Computed values

Calculations on the gas-phase dissociative electron attachment e⁻ + Ga(CH2SiMe3)Cl2 → Ga(CH2SiMe3)Cl⁻ + Cl with r2SCAN-D4//ωB97X-D3(BJ) (remark: not checked against measurements) yield a thermochemical threshold energy at 0 K of 2.41 eV. With ωB97M-V//ωB97X-D3(BJ), we obtain for the gas-phase reaction e + C2F5CN → CF3⁺ + CF2CN + 2e (parent molecule: pentafluoropropionitrile) a thermochemical threshold energy at 0 K of 12.65 eV. With CCSD(T)//ωB97X-D3(BJ), we obtain for the gas-phase dissociative ionization e⁻ + CoF(CO)2 → CoF(CO) + CO⁺ + 2 e⁻ (remark: not checked against measurements) a thermochemical threshold energy at 0 K of 14.86 eV. Calculations on the gas-phase dissociative ionization e⁻ + Ir(CO)(N2) → Ir(N2) + CO⁺ + 2 e⁻ with CCSD(T)//ωB97X-D3(BJ) (remark: not checked against measurements) yield a thermochemical threshold energy at 0 K of 16.82 eV. Calculations on Cl⁺ fragment ion production via e⁻ + AsCl3 → AsCl2 + Cl⁺ + 2e⁻ in the gas phase with r2SCAN-D4//ωB97X-D3(BJ) (remark: not checked against measurements) yield a thermochemical threshold energy at 0 K of 16.20 eV. Calculations on dissociative electron attachment to gas-phase TiOI2 yielding TiOI⁻ + I with CCSD(T)//ωB97X-D3(BJ) (remark: not checked against measurements; some of this molecule's thresholds have a large triples correction) yield a thermochemical threshold energy at 0 K of 1.54 eV. With ωB97M-V//ωB97X-D3(BJ), we obtain for the gas-phase dissociative ionization e⁻ + HfF4(SMe2) → HfF4⁺ + Me2S + 2 e⁻ (remark: not checked against measurements) a thermochemical threshold energy at 0 K of 14.80 eV. Calculations on dissociative electron attachment to gas-phase SF4Cl yielding SF4⁻ + Cl with ωB97M-V//ωB97X-D3(BJ) (remark: not checked against measurements) yield a thermochemical threshold energy at 0 K of -1.33 eV. With r2SCAN-D4//ωB97X-D3(BJ), we obtain for the gas-phase dissociative ionization e⁻ + IrCp(CO)(NMe3) → IrCp(NMe3) + CO⁺ + 2 e⁻ (remark: not checked against measurements) a thermochemical threshold energy at 0 K of 16.95 eV. With CCSD(T)//ωB97X-D3(BJ), we obtain for I⁺ fragment ion production via e⁻ + GeI2 → GeI + I⁺ + 2e⁻ in the gas phase (remark: not checked against measurements) a thermochemical threshold energy at 0 K of 12.85 eV. With PBE0-D3(BJ)//ωB97X-D3(BJ), we obtain for the gas-phase dissociative ionization e⁻ + TeHEt → TeH⁺ + C2H5 + 2 e⁻ (remark: not checked against measurements) a thermochemical threshold energy at 0 K of 11.16 eV. Calculations on the gas-phase dissociative electron attachment e⁻ + TMDSO → (CH3)2SiHOSi(CH3)2 + H⁻ (parent molecule: 1,1,3,3-tetramethyldisiloxane) with ωB97M-V//ωB97X-D3(BJ) (remark: not checked against measurements) yield a thermochemical threshold energy at 0 K of 3.30 eV.